{"compound": "amorphous oxide of Ga and Zn in the atomic ratio 5:1", "system": "Ga atom (bonded to 6 O at 1.89 to 2.19 Å) (the higher in coupling of 2 such), pristine, quenched model 6", "method": "r2SCAN with semicore states", "remark": "such values missed their lab check; a learned potential made the glass", "C_Q(⁷¹Ga) [MHz]": 26.7}
{"compound": "amorphous indium gallium zinc oxide with an atomic ratio of In:Ga:Zn = 1:4:1", "system": "Ga atom (bonded to 4 O; 2.63 Å from the defect) at interstitial H (charge +1; as a hydroxyl; nearest metals Ga at 2.3 Å, Ga at 2.6 Å, In at 2.7 Å, Zn at 3.0 Å and Ga at 3.2 Å)", "method": "LAK on r2SCAN geometries", "remark": "such values missed their lab check; a learned potential made the glass", "C_Q(⁷¹Ga) [MHz]": -25.4}
{"compound": "amorphous In-Ga oxide (In:Ga = 1:5)", "system": "Ga atom (with a share of the trapped electrons; neighbours O at 1.87, 1.89 and 1.91 Å; nearest metal In at 2.74 Å; 1.62 Å from the defect) at an O vacancy (charge 0; the missing O was bonded to 1 In and 2 Ga; nearest metals Ga at 1.6 Å, Ga at 2.1 Å, In at 2.2 Å, Ga at 3.0 Å and Ga at 3.3 Å)", "method": "LAK on r2SCAN geometries", "remark": "such values missed their lab check; a learned potential made the glass", "C_Q(⁷¹Ga) [MHz]": 24.6, "η (EFG)": 0.23}
{"compound": "amorphous indium gallium zinc oxide with an atomic ratio of In:Ga:Zn = 4:1:1", "system": "Ga atom (bonded to 4 O; 3.95 Å from the defect) at an O vacancy (charge 0; the missing O was bonded to 2 In, 1 Ga and 1 Zn; nearest metals Zn at 1.7 Å, Ga at 2.0 Å, In at 2.4 Å, In at 2.6 Å and Ga at 3.2 Å)", "method": "HSE06 on r2SCAN geometries", "remark": "such values missed their lab check; a learned potential made the glass", "C_Q(⁷¹Ga) [MHz]": 9.2}
{"compound": "amorphous indium gallium zinc oxide with an atomic ratio of In:Ga:Zn = 3:2:1", "system": "Ga atom (bonded to 5 O at 1.82 to 2.06 Å), pristine, quenched model 4", "method": "LAK on r2SCAN geometries", "remark": "such values missed their lab check; a learned potential made the glass", "C_Q(⁷¹Ga) [MHz]": -14.1}
{"compound": "amorphous In-Ga oxide (In:Ga = 1:2)", "system": "Ga atom (bonded to 4 O; 3.42 Å from the defect) at an O vacancy (charge +2; the missing O was bonded to 2 In and 1 Ga; nearest metals Ga at 2.0 Å, In at 2.1 Å, In at 2.5 Å, In at 3.0 Å and In at 3.2 Å)", "method": "HSE06 on r2SCAN geometries", "remark": "such values missed their lab check; a learned potential made the glass; the sign means little, as η is near 1", "C_Q(⁷¹Ga) [MHz]": -15.5}
{"compound": "amorphous In-Ga-Zn oxide (In:Ga:Zn = 1:2:1)", "system": "Ga atom (with a share of the trapped electrons; neighbours O at 1.84, 1.89 and 1.91 Å; nearest metal In at 2.85 Å; 1.7 Å from the defect) at an O vacancy (charge 0; the missing O was bonded to 1 In, 1 Ga and 1 Zn; nearest metals Ga at 1.7 Å, In at 1.8 Å, Zn at 1.9 Å, Ga at 3.7 Å and In at 4.0 Å)", "method": "LAK on r2SCAN geometries", "remark": "such values missed their lab check; a learned potential made the glass", "C_Q(⁷¹Ga) [MHz]": -15.0, "η (EFG)": 0.24}
{"compound": "amorphous Ga-Zn oxide (Ga:Zn = 1:2)", "system": "Ga atom (with a share of the trapped electrons; neighbours O at 1.86, 1.87 and 1.89 Å; nearest metal Ga at 2.62 Å; 1.69 Å from the defect) at an O vacancy (charge 0; the missing O was bonded to 3 Ga and 1 Zn; nearest metals Ga at 1.6 Å, Ga at 1.7 Å, Ga at 2.1 Å, Zn at 2.4 Å and Ga at 3.1 Å)", "method": "r²SCAN", "remark": "such values missed their lab check; a learned potential made the glass", "C_Q(⁷¹Ga) [MHz]": 10.1, "η (EFG)": 0.64}